Simulation summary

[rev-vdW-DF2] OH-terminated α-cristobalite SiO2(101) with 4.9 single Si-OH groups per nm², band of the O-H stretch of OH bonded to Si (one mode per cell) at the reacting site before the step O-SiH3* + H2O → O-SiH2(OH)* + H2 (earlier: SiH3(NiPr2) binds at O-H and loses NiPr2 as HNiPr2), 1.6 nm² cell (remark: such values missed their lab check in r2SCAN+rVV10): harmonic wavenumber = 3631 cm-1
[GGA-PBEsol] Si(100)-(2×1), with one NH2 and one H on each dimer, and every NH2 on the same side of the row, band of the rock of NH2 bonded to Si (the higher in wavenumber of 2 such; one mode per cell) at the reacting site after the step N-H* + MoO2Cl2 → N-MoO2Cl* + HCl, 1.2 nm² cell (remark: the product may have lower forms): harmonic wavenumber = 868 cm-1